| Compound | Space group | System | Theory | Result |
|---|---|---|---|---|
| orthorhombic Si2CN4 | Aea2 | biaxially strained by -1.2% in the (001) plane | PBEsol | longest Si bond length in the first coordination shell 1.732 Å; lattice strain perpendicular to the (001) planes 0.255 % |
| HfTiGe2Si2 | C2 | -1.2% biaxial strain in the (001) plane | PBEsol | longest Si bond length in the first coordination shell 3.305 Å; lattice strain perpendicular to the (001) planes 0.379 % |
| orthorhombic Hf2TiSiO8 | Cmm2 | biaxially strained by -1% in the (100) plane | PBE | longest Si bond length in the first coordination shell 1.879 Å; lattice strain perpendicular to the (100) planes 0.330 % |
| orthorhombic SiGe | Ama2 | under uniaxial strain of -2% in the [010] direction | PBEsol | longest Si bond length in the first coordination shell 2.419 Å; avg. transverse strain εT 0.588 % |
| Zr3Ti5Si8 | Pmm2 | at 2 GPa | PBE | longest Si bond length in the first coordination shell 3.231 Å; ΔV/V0 -1.683 % |
| SnGe2SiO8 | Imm2 | - | r2SCAN | longest Si bond length in the first coordination shell 1.843 Å |
| GeSiO4 | Cc | -2.4% biaxial strain in the (001) plane | PBE | longest Si bond length in the first coordination shell 1.639 Å; lattice strain perpendicular to the (001) planes 0.690 % |
| γ-Ca2SiO4 | Pnma | biaxially strained by +1% in the (100) plane | PBEsol | longest Si bond length in the first coordination shell 1.667 Å; lattice strain perpendicular to the (100) planes -1.038 % |
| orthorhombic GeSi2O6 | C222 | biaxially strained by -1.2% in the (001) plane | PBEsol | longest Si bond length in the first coordination shell 1.618 Å; lattice strain perpendicular to the (001) planes 1.475 % |
| orthorhombic barium hafnium indium silicide (BaHfInSi2) | Cmmm | at a pressure of 1.5 GPa | PBE | longest Si bond length in the first coordination shell 2.806 Å; ΔV/V0 -2.559 % |
| orthorhombic ZnSiO3 | Ibam | under uniaxial strain of -0.75% in the [100] direction | PBEsol | longest Si bond length in the first coordination shell 1.631 Å; avg. transverse strain εT 0.299 % |
| monoclinic Sn2GeSiO8 | C2 | biaxially strained by -1% in the (001) plane | PBEsol | longest Si bond length in the first coordination shell 1.640 Å; lattice strain perpendicular to the (001) planes 0.409 % |
| CoPdNi2Si8 | Cm | +0.8% biaxial strain in the (010) plane | r2SCAN | longest Si bond length in the first coordination shell 2.949 Å; lattice strain perpendicular to the (010) planes -0.655 % |
| monoclinic TiSi2O6 | C2 | biaxially strained by -0.8% in the (001) plane | PBEsol | longest Si bond length in the first coordination shell 1.630 Å; lattice strain perpendicular to the (001) planes 0.023 % |
| orthorhombic hafnium platinum silicide (HfPtSi2) | Pmn21 | - | PBE | longest Si bond length in the first coordination shell 2.901 Å |
| orthorhombic tridymite (SiO2) | C2221 | biaxially strained by +1% in the (001) plane | PBE | longest Si bond length in the first coordination shell 1.626 Å; lattice strain perpendicular to the (001) planes -0.007 % |